Relaxed structures from a DFT study of these cases:
- (cyclopentadienyl)tris(dimethylamido)hafnium adsorbed on Si(110), with one H on each top Si atom
- the reaction Si-H* + HfCp(NMe2)3 → Si-Hf(C5H5)(NMe2)2* + HNMe2 (HfCp(NMe2)3 = (cyclopentadienyl)tris(dimethylamido)hafnium) on Si(110), with one H on each top Si atom
- the reaction Si-H* + HfCp(NMe2)3 → Si-Hf(NMe2)3* + CpH (HfCp(NMe2)3 = (cyclopentadienyl)tris(dimethylamido)hafnium) on Si(110), with one H on each top Si atom

They can include metastable forms and reference structures, such as a clean host or a free molecule. Learned potentials proposed many of the starting structures, and made any amorphous part.

A slab (C6H41HfN3Si60), relaxed in r2SCAN+rVV10 with the first 24 atoms held:
111
Lattice="11.531 0 0 0 10.8715 0 0 0 32.5" pbc="T T F"
H 0 0.874 6
H 3.844 0.874 6
H 7.687 0.874 6
H 1.922 3.203 6
H 5.766 3.203 6
H 9.609 3.203 6
H 0 6.31 6
H 3.844 6.31 6
H 7.687 6.31 6
H 1.922 8.639 6
H 5.766 8.639 6
H 9.609 8.639 6
Si 0 0 7.214
Si 3.844 0 7.214
Si 7.687 0 7.214
Si 1.922 4.077 7.214
Si 5.766 4.077 7.214
Si 9.609 4.077 7.214
Si 0 5.436 7.214
Si 3.844 5.436 7.214
Si 7.687 5.436 7.214
Si 1.922 9.513 7.214
Si 5.766 9.513 7.214
Si 9.609 9.513 7.214
Si 3.844 1.361 9.129
Si 7.689 1.357 9.127
Si 11.53 1.356 9.128
Si 1.919 2.717 9.13
Si 5.768 2.718 9.131
Si 9.61 2.716 9.125
Si 3.844 6.795 9.127
Si 7.691 6.798 9.126
Si 11.529 6.8 9.123
Si 1.923 8.153 9.127
Si 5.766 8.152 9.124
Si 9.609 8.162 9.147
Si 3.845 0 11.046
Si 1.918 4.08 11.049
Si 5.77 4.082 11.05
Si 9.61 4.077 11.041
Si 3.843 5.432 11.044
Si 7.694 5.441 11.044
Si 11.526 5.442 11.037
Si 1.922 9.513 11.044
Si 5.767 9.512 11.038
Si 7.69 10.868 11.044
Si 11.53 10.868 11.046
Si 9.61 9.506 11.091
Si 9.611 2.702 12.948
Si 5.766 8.146 12.95
Si 0.004 1.348 12.965
Si 3.846 1.365 12.963
Si 7.686 1.352 12.96
Si 1.92 2.715 12.966
Si 5.771 2.72 12.969
Si 3.843 6.793 12.959
Si 7.701 6.805 12.96
Si 11.518 6.804 12.951
Si 1.92 8.148 12.96
Si 9.609 8.184 13.058
Si 11.528 5.417 14.837
Si 5.776 9.522 14.844
Si 1.924 4.086 14.876
Si 5.768 4.09 14.882
Si 9.612 4.069 14.853
Si 3.845 5.432 14.876
Si 7.698 5.421 14.853
Si 1.913 9.529 14.857
Si 7.719 10.836 14.851
Si 11.498 10.843 14.868
Si 3.848 10.857 14.863
Si 9.612 9.443 15.075
H 0.072 0.884 16.049
H 7.596 0.877 16.035
H 11.482 6.321 16.022
H 5.759 8.629 16.042
H 3.854 0.85 16.087
H 1.915 3.224 16.1
H 5.772 3.224 16.104
H 9.612 3.205 16.077
H 3.841 6.308 16.092
H 7.737 6.308 16.058
H 1.94 8.645 16.067
H 9.045 0.777 17.548
H 0.97 6.629 17.806
Hf 9.53 8.81 17.79
H 10.584 1.535 17.913
H 5.927 7.559 17.907
H 10.678 5.07 18
H 0.702 8.347 18.061
H 5.86 9.999 18.123
H 7.443 6.704 18.161
C 9.822 0.854 18.315
N 10.515 7.14 18.333
N 7.585 8.804 18.322
C 0.422 7.352 18.425
C 6.855 7.56 18.494
H 9.098 5.606 18.585
N 10.395 10.427 18.626
H 7.312 10.87 18.632
C 10.17 5.778 18.671
C 6.77 9.931 18.735
H 0.812 0.238 19.077
H 9.381 1.325 19.205
H 0.781 7.255 19.459
H 6.589 7.4 19.549
C 11.508 10.568 19.543
H 10.473 5.532 19.699
H 6.458 9.83 19.784
H 0.342 9.598 19.877
H 11.206 0.263 20.434

A slab (C11H47HfN3Si60), relaxed in r2SCAN+rVV10 with the first 24 atoms held:
122
Lattice="11.531 0 0 0 10.8715 0 0 0 32.5" pbc="T T F"
H 0 0.874 6
H 3.844 0.874 6
H 7.687 0.874 6
H 1.922 3.203 6
H 5.766 3.203 6
H 9.609 3.203 6
H 0 6.309 6
H 3.844 6.309 6
H 7.687 6.309 6
H 1.922 8.639 6
H 5.766 8.639 6
H 9.609 8.639 6
Si 0 0 7.214
Si 3.844 0 7.214
Si 7.687 0 7.214
Si 1.922 4.077 7.214
Si 5.766 4.077 7.214
Si 9.609 4.077 7.214
Si 0 5.436 7.214
Si 3.844 5.436 7.214
Si 7.687 5.436 7.214
Si 1.922 9.513 7.214
Si 5.766 9.513 7.214
Si 9.609 9.513 7.214
Si 0 1.359 9.129
Si 3.843 1.36 9.127
Si 7.688 1.36 9.127
Si 1.921 2.719 9.129
Si 5.765 2.718 9.129
Si 9.61 2.718 9.128
Si 0 6.795 9.129
Si 3.843 6.794 9.129
Si 7.688 6.796 9.126
Si 1.922 8.153 9.129
Si 5.765 8.153 9.128
Si 9.61 8.154 9.13
Si 0.001 0 11.048
Si 3.842 0 11.044
Si 7.687 -0.001 11.043
Si 1.92 4.078 11.05
Si 5.766 4.078 11.049
Si 9.609 4.077 11.048
Si 3.843 5.435 11.049
Si 7.688 5.437 11.043
Si 1.922 9.512 11.049
Si 5.764 9.513 11.045
Si -0.001 5.438 11.05
Si 9.61 9.513 11.052
Si 0.001 1.357 12.968
Si 3.843 1.358 12.962
Si 7.687 1.355 12.962
Si 1.921 2.719 12.971
Si 5.765 2.715 12.967
Si 9.609 2.715 12.966
Si 3.844 6.793 12.969
Si 7.688 6.801 12.957
Si 11.529 6.798 12.971
Si 1.922 8.154 12.971
Si 5.763 8.155 12.965
Si 9.61 8.161 12.979
Si 1.921 4.085 14.884
Si 5.766 4.085 14.877
Si 9.608 4.087 14.872
Si -0.001 5.429 14.881
Si 3.844 5.428 14.883
Si 7.687 5.426 14.857
Si 1.923 9.522 14.882
Si 5.764 9.519 14.878
Si 9.609 9.527 14.898
Si 0.003 10.867 14.884
Si 3.843 10.866 14.874
Si 7.683 10.862 14.874
H 0.02 0.879 16.09
H 3.837 0.88 16.078
H 7.665 0.886 16.065
H 1.92 3.212 16.098
H 5.777 3.217 16.096
H 9.6 3.219 16.089
H 3.848 6.304 16.095
H 7.684 6.31 16.06
H 11.524 6.302 16.096
H 1.928 8.65 16.098
H 5.769 8.639 16.086
H 9.608 8.653 16.111
H 9.574 1.39 17.518
H 5.914 1.273 17.652
H 6.064 6.948 17.71
H 8.501 7.192 17.843
H 4.56 9.865 17.984
H 8.024 1.953 18.148
C 8.988 1.536 18.438
C 5.616 0.849 18.6
H 10.733 10.366 18.626
C 6.014 7.314 18.747
C 4.895 10.52 18.774
C 8.371 7.553 18.873
H 5.042 7.786 18.888
H 9.523 2.295 19.032
N 7.094 8.224 19.049
H 9.208 8.22 19.088
N 8.842 0.3 19.175
H 6.051 6.425 19.397
H 8.461 6.681 19.54
C 10.167 10.676 19.519
Hf 7.193 10.116 19.824
C 5.881 1.391 19.882
H 10.76 0.586 20.019
H 6.428 2.3 20.086
H 10.107 9.826 20.201
C 4.716 10.313 20.162
H 4.218 9.472 20.622
C 5.321 0.523 20.848
H 7.295 7.601 21.702
N 7.873 9.613 21.682
H 5.359 0.654 21.919
H 8.553 0.7 22.022
C 7.668 8.366 22.385
C 8.388 10.637 22.567
H 8.606 8.001 22.831
H 9.35 10.338 23.008
H 6.944 8.47 23.209
H 7.702 10.848 23.403
